Calculated properties

With r2SCAN, we obtain for MgCu7O8 [Cm] a ρ of 5.503 g/cm^3, an avg. NN distance rNN of 1.924 Å, a unit-cell edge length a of 10.60 Å, a lattice parameter b of 6.263 Å, a c of 7.582 Å and a β (conventional cell) of 134.2 degrees.
Calculations on CaIn₂Po₄ [I422] with HSE06 (remark: doubtful: it includes the strain energy of another functional's geometry) yield a formation enthalpy of -0.61 eV/atom.
Calculations on TiCoPtZn [F-43m] (on the lattice of TiCoNiZn) with HSEsol yield an elastic stiffness c44 of 193.8 GPa, a max. atomic spin moment ms of 1.482 μ_B, a νH of 0.349, a longitudinal wave speed cL in a polycrystal of 6.233 km s⁻¹, a polycrystalline transverse sound velocity of 3.003 km s⁻¹ and a Debye temperature ΘD from the average sound velocity of 442.4 K.
Calculations on Ti₄CN₃ [Cmmm] (-0.8% strain applied along the [010] axis) with PET-OMAD-S (machine-learned potential) yield a strain-induced change in total energy of 1.032 meV/atom and a σ (uniaxial, tension positive) of -4.469 GPa.
Calculations on Zr₂V₂B₃ [C2/m] (+2% equibiaxial strain in (010), other strain components zero) with AM05 yield a calculated band gap of 0.00 eV.
With TM, we obtain for Pt₅Al₆ [Immm] a volume of 14.9 Å3/atom.
Calculations on ordered SnS₀.₂₅Se₀.₂₅Te₀.₅ [C2/m] with r2SCAN yield a unit-cell edge length a of 14.35 Å, a lattice parameter b of 4.351 Å, a c of 7.530 Å, a ρ of 6.036 g/cm^3, an avg. NN distance rNN of 3.012 Å and a β (conventional cell) of 100.1 degrees.
Calculations on Pb4SSe2Te [F222] with r2SCAN yield a unit-cell edge length a of 8.824 Å, a lattice parameter b of 8.825 Å, a c of 12.44 Å, a ρ of 7.860 g/cm^3, an avg. NN distance rNN of 3.038 Å and a shortest bond length from S to its first coordination sphere of 3.011 Å.
Calculations on Rb₃CoH₆ [Fm3̄m] (pressurized to 3 GPa) with PBEsol yield an optical transition energy (median) of 6.639 eV.
Calculations on Mg₃V₂S₈ [R3̄m] with HSE06 yield a calculated Eg^dir of 1.593 eV.
With r2SCAN, we obtain for CoRu₈ [I4/mmm] a ρ of 12.13 g/cm^3, an avg. NN distance rNN of 2.632 Å, a unit-cell edge length a of 7.957 Å, a c of 3.750 Å and an average distance from the Co site to its 12 nearest neighbors of 2.639 Å.
Calculations on KTlBr₂ [R3̄m] with N12 yield an electron effective mass of 0.45 m_0.
With PBEsol, we obtain for Y4P3Bi [Pm-3m] a calculated band gap of 0.00 eV.
Calculations on Pt₃Ni₄Ge₄ [P3m1] with SOGGA (remark: doubtful: it includes the strain energy of another functional's geometry) yield a formation enthalpy of -0.33 eV/atom.
With PET-OMat-S (machine-learned potential), we obtain for Pd₆Ge₂Si [P6̄2m] a volume of 15.0 Å3/atom.
With PBEsol, we obtain for Ni₂In₃ [P3̄m1] (-2.4% strain applied along the [0001] axis) a mean density of states in a window of roughly ±0.2 eV centred on EF of 0.347 states/eV per atom and a σ (uniaxial, tension positive) of -4.447 GPa.